Task: estimate the r2SCAN meta-GGA result for ScHf₃Pt₄Ge₄ [P4̄3m].
Answer: net magnetic moment μ 0.00 Bohr magnetons per atom